When TaVO5(010) on rhombohedral InSe(0001) is calculated with r2SCAN+rVV10, the interface separation energy is 0.18 J/m^2, the shortest interatomic distance across the interface is 3.10 Å and the interface dipole potential is 0.51 eV.

We ran r2SCAN+rVV10 on ZrSe3(001) on hexagonal BN(0001) and found that its interface separation energy is 0.31 J/m^2, its shortest interatomic distance across the interface is 3.50 Å and its interface dipole potential is 0.18 eV.

We ran r2SCAN+rVV10 on P4/nmm TaMoN(001) on I41/amd Sn(110) and found that its interface separation energy is 1.33 J/m^2, its shortest interatomic distance across the interface is 2.95 Å and its contact potential is -1.76 eV.

We ran r2SCAN+rVV10 on TaNi3(001) on Ni(111) and found that its interface separation energy is 4.72 J/m^2, its shortest interatomic distance across the interface is 2.36 Å and its contact potential is 0.02 eV.

When Im-3m K(111) on P63mc ZnS(0001)A [4H polytype] is calculated with r2SCAN+rVV10 (remark: this method failed a lab check: work of separation), the interface separation energy is 1.27 J/m^2.

We ran r2SCAN+rVV10 on KSnAs(10-10) on CuAlTe2(001) and found that its interface separation energy is 0.49 J/m^2, its shortest interatomic distance across the interface is 2.69 Å and its interface dipole potential is -1.64 eV.

When Nb4N5(100) on V2MoO8(010) is calculated with r2SCAN+rVV10 (remark: this method failed a lab check: work of separation), the interface separation energy is 2.67 J/m^2.

We ran r2SCAN+rVV10 on P42/mnm MgF2(100) on I4/mmm CaO2(001) and found that its interface separation energy is 0.45 J/m^2, its shortest interatomic distance across the interface is 2.11 Å and its interface dipole potential is 1.67 eV.

We ran r2SCAN+rVV10 on Cu(001) on a Sr-ended SrMoO3(001) (cubic perovskite structure) substrate and found that its work of interfacial separation per unit area is 1.20 J/m^2, its adhesion energy Wad (capped at twice the metal's surface energy) is 1.20 J/m^2, its Young contact angle θY is 114 ° and its metal–substrate distance is 2.97 Å.

We ran r2SCAN+rVV10 on Sn(100) on a SiC(10−10) (4H structure) substrate (remark: this method failed its lab check) and found that its work of interfacial separation per unit area is 2.25 J/m^2, its adhesion energy Wad (capped at twice the metal's surface energy) is 1.19 J/m^2 and its Young contact angle θY is 0 °. As measured, Sn on SiC has a work of adhesion of 0.212 J/m² (single crystal, 1473 K, liquid metal with 0.8 at% Si, sessile drop contact angle).

We ran r2SCAN+rVV10 on F-43m SiGe(110) on R-3 MgTiO3(01-12) and found that its interface separation energy is 1.18 J/m^2, its shortest interatomic distance across the interface is 1.67 Å and its interface dipole potential is 1.69 eV.

When NdSe(100) on ScNiSb(100) is calculated with r2SCAN+rVV10 (remark: this method failed a lab check: work of separation), the interface separation energy is 2.03 J/m^2.

When TaB2(10-11) on ScNiBi(110) is calculated with r2SCAN+rVV10 (remark: this method failed a lab check: work of separation), the interface separation energy is 2.27 J/m^2.

We ran r2SCAN+rVV10 on TaNi3(001) on hexagonal BN(0001) (remark: this method failed a lab check: work of separation) and found that its interface separation energy is 0.78 J/m^2.

When R-3m CaCN2(01-12) on R3m GeTe(11-20) is calculated with r2SCAN+rVV10, the interface separation energy is 0.38 J/m^2, the shortest interatomic distance across the interface is 2.14 Å and the interface dipole potential is -0.85 eV.

When R-3m PtCoO2(0001) on P63/mmc CuAlO2(11-20) is calculated with r2SCAN+rVV10 (remark: this method failed a lab check: work of separation), the interface separation energy is 2.68 J/m^2.

When BaNbO3(100) on Mg3NF3(100) is calculated with r2SCAN+rVV10 (remark: this method failed a lab check: work of separation), the interface separation energy is 3.02 J/m^2.

We ran r2SCAN+rVV10 on Au(111) on a CoSi(110) (FeSi structure) substrate and found that its work of interfacial separation per unit area is 2.38 J/m^2, its adhesion energy Wad (capped at twice the metal's surface energy) is 2.38 J/m^2, its Young contact angle θY is 19 ° and its metal–substrate distance is 1.65 Å.

When Zr(0001) on an Al-ended Ti2AlC(0001) (211 MAX structure) substrate is calculated with r2SCAN+rVV10 (remark: this method failed its lab check), the work of interfacial separation per unit area is 3.46 J/m^2, the adhesion energy Wad (capped at twice the metal's surface energy) is 3.46 J/m^2 and the Young contact angle θY is 39 °.

When TlCl(110) on rhombohedral Ga2O3(01-12) is calculated with r2SCAN+rVV10, the interface separation energy is 0.61 J/m^2, the shortest interatomic distance across the interface is 2.40 Å and the interface dipole potential is -0.55 eV.

When ZnRh2O4(111) on MoSe2(0001) is calculated with r2SCAN+rVV10, the interface separation energy is 1.13 J/m^2, the shortest interatomic distance across the interface is 2.40 Å and the interface dipole potential is -0.72 eV.

We ran r2SCAN+rVV10 on AgGaSe2(101) on AgI(110) and found that its interface separation energy is 0.40 J/m^2, its shortest interatomic distance across the interface is 2.65 Å and its interface dipole potential is -0.49 eV.

We ran r2SCAN+rVV10 on F-43m CdS(111)A on I222 Ag2BaSnSe4(010) and found that its interface separation energy is 0.65 J/m^2, its shortest interatomic distance across the interface is 2.50 Å and its interface dipole potential is -0.41 eV.

When TcP3(100) on ScTaO4(010) is calculated with r2SCAN+rVV10, the interface separation energy is 0.82 J/m^2, the shortest interatomic distance across the interface is 2.39 Å and the interface dipole potential is 0.25 eV.